Formula  System  Method  Remark  Normal component of the electric field within the film (negative if directed against the polarisation) [MV/cm]
MFM capacitor at 0 V (ferroelectric: tetragonal P4mm PbZr0.5Ti0.5O3 (001), both electrodes: V (001))  16 cation planes thick, ending in (Zr,Ti)O2 below and PbO above, ordered alloy, bcc V strained to fit the film, single domain, polarized away from the top interface  RPBE on r²SCAN+rVV10 geometries  not checked against measurements; the electrode is strained by up to 5.3%; an interface reacted; carriers spilled into the film in r2SCAN+rVV10, so barriers and fields reflect a pinned band edge, not the interface  -4.3
MFM capacitor at V = 0 (film: Pca21 ZrO2 (111), both electrodes: Ru (0001))  6 cation planes thick, hcp Ru strained to fit the film, abrupt single-domain model, polarization counted from cubic fluorite, with 1/2 N added for each outermost cation at its top interface, polarized away from the top interface  TASK on r²SCAN+rVV10 geometries  not checked against measurements  -0.3
MFM capacitor at V = 0 (film: Pca21 ZrO2 (001), both electrodes: Al (111))  monodomain ferroelectric 8 cation layers thick, fcc Al strained to be commensurate with it, sharp interfaces, zero of polarization at cubic fluorite  RPBE on r²SCAN+rVV10 geometries  not checked against measurements; the electrode is strained by up to 6.5%  1.3
wurtzite Al0.67Sc0.33N(0001) thin-film capacitor with its top and bottom Pt(111) electrodes shorted together  8 cation planes thick, ordered alloy (minority cations in zigzag chains), epitaxially strained fcc Pt, ideally abrupt interfaces, single polar domain, Nb as the top electrode's first atomic plane, P down, away from the top interface  PBEsol on r²SCAN+rVV10 geometries  not checked against measurements; an electrode reconstructed  7.6
MFM capacitor at V = 0 (film: Pca21 HfO2 (111), both electrodes: Ru (0001))  6 cation planes thick, hcp Ru strained to fit the film, abrupt single-domain model, polarization counted from cubic fluorite, with 1/2 F added for each outermost cation at its top interface, polarized away from the top interface  RPBE on r²SCAN+rVV10 geometries  not checked against measurements  -1.6
a shorted capacitor of polar (Pca21) Hf0.5Zr0.5O2 (001) between W(110) electrodes  8 cation planes thick, ordered alloy, bcc W strained to fit the film, abrupt single-domain model, polarization counted from cubic fluorite, with W in place of all the outermost cations and 1 O added for each outermost cation at its top interface, polarized toward the top interface  PBEsol on r²SCAN+rVV10 geometries  not checked against measurements  0.0
MFM capacitor at 0 V (ferroelectric: Pca21 HfO2 (111), both electrodes: Pd (111))  monodomain ferroelectric 6 cation layers thick, fcc Pd strained to be commensurate with it, sharp interfaces, zero of polarization at cubic fluorite  PBEsol on r²SCAN+rVV10 geometries  not checked against measurements  -1.1
(001)-oriented polar orthorhombic Hf0.5Zr0.5O2 (space group Pca2_1) between short-circuited oxygen-terminated RuO2(100) electrodes  8 cation planes thick, ordered alloy, rutile RuO2 strained to fit the film, abrupt single-domain model, polarization counted from cubic fluorite, with 1/2 O removed and 1/2 N added for each outermost cation at its top interface, polarized away from the top interface  RPBE on r²SCAN+rVV10 geometries  not checked against measurements; an electrode reconstructed; sensitive to spin  -5.0